DFT results

| Formula | Symmetry | System | Theory | Remark | Result |
|---|---|---|---|---|---|
| Al interstitial in hydrogenated amorphous silicon carbonitride (a-SiCN:H, 39 at.% H) | - | +1 charge state, Fermi level at the middle of the gap, averaged over supercells using the most stable site in each | r2SCAN+rVV10 on r2SCAN geometries | not checked against measurements; the glass is a bond-switching model; the glass settled further in some cells | solution energy (against bulk Al) 0.22 eV; solution energy (against a free Al atom) -3.51 eV |
| ZrB2 | P6/mmm | interstitial Ru | r2SCAN meta-GGA | not checked against measurements; may not be converged with the cell's size; it pushes an atom of B off its site | solution energy (against bulk Ru) 8.70 eV |
| an extra Ca atom in organosilicate glass (SiCOH) with CH2 as a quarter of its bridges | - | charge 0, mean over cells' lowest sites | r2SCAN meta-GGA | not checked against measurements; the glass is a bond-switching model | solution energy (against bulk Ca) -0.11 eV; solution energy (against a free Ca atom) -2.21 eV |
| excess Ru atom in non-crystalline NbN | - | inserted into the largest voids, then relaxed, average over sites | r2SCAN meta-GGA | not checked against measurements; a learned potential made the glass; the glass settled further at some sites | solution energy (against bulk Ru) 0.50 eV |
| tetragonal Ti₂N | P4₂/mnm | Si_{Ti} center, element-rich limits at μ_i = μ_i(pure element) or where a vacancy formation energy reaches zero, other compounds neglected | optB86b-vdW on r2SCAN geometries | not checked against measurements | solution energy (Ti-rich, Si from bulk Si) 3.11 eV; solution energy (N-rich, Si from bulk Si) 0.93 eV |
| TaC | Fm-3m | Al on Ta's site | PBEsol on r2SCAN geometries | not checked against measurements | solution energy (against bulk Al and bulk Ta) 1.74 eV |
| hexagonal NbB₂ | P6/mmm | Co_{Nb} center | r2SCAN meta-GGA | not checked against measurements; the ideal crystal is unstable in this method | solution energy (against bulk Co and bulk Nb) 1.99 eV |
| amorphous SiO₂ (densified) | - | one CH4 molecule, lowest-energy site in one cell, centered 2.68 Å from the nearest atom of the pristine glass, shortest contact H–O 2.35 Å | r2SCAN+rVV10 | not checked against measurements; the glass is a bond-switching model | solution energy (from the free gas, negative if bound) 0.03 eV; zero-point correction to the solution energy 0.11 eV |
| phosphosilicate glass with one P to eight Si (modelled as Si32P4O74) | - | one N2 molecule, at one cell's lowest site, centred 3.25 Å from the nearest atom of the undisturbed glass, closest contact N to O 3.13 Å | rev-vdW-DF2 on r2SCAN+rVV10 geometries | not checked against measurements; the glass is a bond-switching model | solution energy (from the free gas, negative if bound) -0.27 eV |
| excess W atom in non-crystalline Ru₇₀Ta₃₀ | - | inserted into the largest voids, then relaxed, average over sites | r2SCAN meta-GGA | not checked against measurements; a learned potential made the glass | solution energy (against bulk W) 0.33 eV |
| an extra Mg atom in amorphous InGaZnO4 | - | charge +2, Fermi level at mid-gap, mean over cells' lowest sites | r2SCAN+rVV10 on r2SCAN geometries | not checked against measurements; a learned potential made the glass | solution energy (against bulk Mg) -5.39 eV; solution energy (against a free Mg atom) -7.21 eV |
| hexagonal Ru | P6₃/mmc | Brᵢ center, most stable position, Br coordination: 4 Ru, Br source: Br₂(g) | RPBE on rescaled r2SCAN geometries | not checked against measurements; the small cell strains the interstitial, raising its energy | solution energy (without zero-point energy) 9.31 eV; solution energy (with zero-point energy from r2SCAN) 9.36 eV |